At the DFT-r2SCAN level, Cs₂Zn₃SnP₄ (Ibam) shows a magnetization M of 0.0 μ_B/atom.